DFT results

[r²SCAN+rVV10] unsupported (011) nanosheet comprising 8 cationic layers of orthorhombic Pca21-Hf0.5Zr0.5O2, polar axis c, Hf and Zr in alternate planes, with 1 × (O added as a peroxide) on each face per 37 Å² cell, faces named by its polarization as cut (remark: not checked against measurements; the film left that phase as it relaxed, and what it became depends on the search): excess stress per surface in the direction of the 5.25 Å cell edge (positive values tensile) = -4.56 N/m, excess in-plane normal force per unit width per face perpendicular to the 5.25 Å cell edge (positive in tension) = 5.93 N/m, per-face excess shear stress magnitude along the 5.25 Å cell vector = 0.17 N/m